DFT results

| Crystal | Symmetry | Functional | Other spins edge below the valence band top [eV] | Other spins edge above the conduction band bottom [eV] |
|---|---|---|---|---|
| Sr<sub>5</sub>Mn<sub>3</sub>O<sub>12</sub>F | P6<sub>3</sub>/m | r2SCAN+U | 1.20 | 0.80 |